Simulation summary

α-Al₂O₃ (R3̄c), pair made of an O monovacancy and an O monovacancy, charge -1, spin 1/2, about Ci symmetry, nucleus: O with 4 Al at 1.86 to 1.96 Å, 3.84 Å from the atom with the most spin, mean of 2 alike by PBEsol on HSE06 geometries -> isotropic hyperfine interaction with the oxygen-17 nucleus -18.3 MHz, anisotropic part b of the ¹⁷O hyperfine interaction (A∥ = a_iso + 2b) -1.02 MHz, ¹⁷O quadrupole coupling constant 2.26 MHz, integrated spin magnetization in the atom's Voronoi volume 0.009 electrons
tetragonal SrTiO₃ (I4/mcm), substitutional Al impurity at the Ti site, charge 0, spin 1/2, about C1 symmetry, nucleus: O with 2 Ti at 1.95 to 2.01 Å and 2 Sr at 2.64 to 2.65 Å, 2.72 Å from the atom with the most spin by HSE06 hybrid DFT (remark: this charge is never the stable one; some of the distortion may be the host's own) -> isotropic hyperfine interaction with the oxygen-17 nucleus -9.46 MHz, anisotropic part b of the ¹⁷O hyperfine interaction (A∥ = a_iso + 2b) -11.4 MHz, ¹⁷O quadrupole coupling constant -1.72 MHz, nuclear quadrupole coupling asymmetry η 0.82, integrated spin magnetization in the atom's Voronoi volume 0.066 electrons, Ns↑ − Ns↓ in the atom's PAW sphere 0.002 electrons
alpha-quartz SiO₂, Ag in an interstitial position, charge 0, spin 1/2, about C2 symmetry, nucleus: O with 2 Si at 1.63 to 1.64 Å and 1 Ag at 2.36 Å, 2.36 Å from the atom with the most spin, mean of 2 alike by PBEsol on HSE06 geometries (remark: this charge is never the stable one) -> isotropic hyperfine interaction with the oxygen-17 nucleus -28.4 MHz, anisotropic part b of the ¹⁷O hyperfine interaction (A∥ = a_iso + 2b) -2.19 MHz, ¹⁷O quadrupole coupling constant -5.11 MHz, integrated spin magnetization in the atom's Voronoi volume 0.022 electrons
m-ZrO₂, N in an interstitial position, charge +2, spin 1/2, about C1 symmetry, nucleus: O with 1 N at 1.35 Å and 3 Zr at 2.24 to 2.46 Å, 1.35 Å from the atom with the most spin by r2SCAN on HSE06 geometries (remark: in a test radical the isotropic part was over 25% off the all-electron value) -> isotropic hyperfine interaction with the oxygen-17 nucleus -25.6 MHz, anisotropic part b of the ¹⁷O hyperfine interaction (A∥ = a_iso + 2b) -26.4 MHz
monoclinic HfO2 (P21/c), Cr on Hf's site, charge -2, spin 2, about C1 symmetry, nucleus: O with 3 Hf at 2.06 to 2.15 Å, 2.71 Å from the atom with the most spin by r2SCAN on HSE06 geometries (remark: in a test radical the isotropic part was over 25% off the all-electron value) -> isotropic hyperfine interaction with the oxygen-17 nucleus -5.89 MHz, anisotropic part b of the ¹⁷O hyperfine interaction (A∥ = a_iso + 2b) -0.82 MHz
rutile SnO₂ (P4₂/mnm), Sn monovacancy, charge -3, spin 1/2, about C1 symmetry, nucleus: O with 2 Sn at 2.06 to 2.10 Å, with the most spin by PBEsol on HSE06 geometries -> isotropic hyperfine interaction with the oxygen-17 nucleus -21.0 MHz, anisotropic part b of the ¹⁷O hyperfine interaction (A∥ = a_iso + 2b) -89.8 MHz, ¹⁷O quadrupole coupling constant -7.45 MHz, integrated spin magnetization in the atom's Voronoi volume 0.624 electrons
InGaZnO₄ (P2/m), pair made of an O monovacancy and a substitutional N impurity at the O site, Ga and Zn ordered in rows, charge 0, spin 1/2, on the O site with 2 Ga and 2 Zn at a mean 1.99 Å and the O site with 2 Ga and 2 Zn at a mean 2.03 Å, about C1 symmetry, nucleus: O with 1 Ga at 1.93 Å and 3 In at 2.22 to 2.23 Å, 1.93 Å from the atom with the most spin by PBEsol on HSE06 geometries (remark: this charge is never the stable one) -> isotropic hyperfine interaction with the oxygen-17 nucleus -66.3 MHz, anisotropic part b of the ¹⁷O hyperfine interaction (A∥ = a_iso + 2b) -7.32 MHz, ¹⁷O quadrupole coupling constant -2.87 MHz, integrated spin magnetization in the atom's Voronoi volume 0.061 electrons
monoclinic Ga₂O₃, Ga monovacancy, charge +1, spin 1, on the Ga site with 4 O at a mean 1.84 Å, about C1 symmetry, nucleus: O with 1 O at 1.31 Å and 1 Ga at 1.99 Å, 5.6 Å from the atom with the most spin by HSE06 hybrid DFT (remark: a lower, rearranged state exists; the state is in doubt) -> isotropic hyperfine interaction with the oxygen-17 nucleus -19.7 MHz, anisotropic part b of the ¹⁷O hyperfine interaction (A∥ = a_iso + 2b) -34.7 MHz, ¹⁷O quadrupole coupling constant -13.8 MHz, nuclear quadrupole coupling asymmetry η 0.58, integrated spin magnetization in the atom's Voronoi volume 0.387 electrons, Ns↑ − Ns↓ in the atom's PAW sphere 0.007 electrons
ordered Hf₀.₅Zr₀.₅O₂ (Pc), substitutional Al impurity at the Zr site, polar orthorhombic phase, Hf and Zr in alternate (001) planes, charge +1, spin 1, about C1 symmetry, nucleus: O with 2 Zr at 2.00 to 2.25 Å and 1 Hf at 2.13 Å, 2.69 Å from the atom with the most spin by DD-PBE0 on HSE06 geometries (remark: a lower, rearranged state exists) -> isotropic hyperfine interaction with the oxygen-17 nucleus -4.30 MHz, anisotropic part b of the ¹⁷O hyperfine interaction (A∥ = a_iso + 2b) -4.38 MHz, ¹⁷O quadrupole coupling constant 1.57 MHz, integrated spin magnetization in the atom's Voronoi volume 0.049 electrons
rutile TiO₂, substitutional Al impurity at the Ti site, charge 0, spin 1/2, about C1 symmetry, nucleus: O with 2 Ti at 1.89 to 1.98 Å and 1 Al at 1.94 Å, 2.69 Å from the atom with the most spin by r2SCAN on HSE06 geometries (remark: in a test radical the isotropic part was over 25% off the all-electron value) -> isotropic hyperfine interaction with the oxygen-17 nucleus -7.31 MHz, anisotropic part b of the ¹⁷O hyperfine interaction (A∥ = a_iso + 2b) -5.97 MHz
cubic In₂O₃, pair made of the O self-interstitial and a substitutional Si impurity at the In site, charge +2, spin 1/2, on the In site with 6 O at a mean 2.19 Å, about C1 symmetry, nucleus: O with 1 O at 1.32 Å and 1 Si at 1.87 Å, part of the defect and with the most spin by HSE06 hybrid DFT -> isotropic hyperfine interaction with the oxygen-17 nucleus -48.8 MHz, anisotropic part b of the ¹⁷O hyperfine interaction (A∥ = a_iso + 2b) -94.4 MHz, integrated spin magnetization in the atom's Voronoi volume 0.520 electrons, Ns↑ − Ns↓ in the atom's PAW sphere 0.009 electrons, local p-channel spin population (PAW-sphere projection) 0.450 electrons
Si₂N₂O (Cmc2₁), pair made of a N monovacancy and a substitutional C impurity at the N site, charge +3, spin 1/2, about C1 symmetry, nucleus: O with 2 Si at 1.62 to 1.63 Å, 2.79 Å from the atom with the most spin by PBEsol on HSE06 geometries -> isotropic hyperfine interaction with the oxygen-17 nucleus -3.49 MHz, anisotropic part b of the ¹⁷O hyperfine interaction (A∥ = a_iso + 2b) -5.35 MHz, ¹⁷O quadrupole coupling constant -4.83 MHz, integrated spin magnetization in the atom's Voronoi volume 0.032 electrons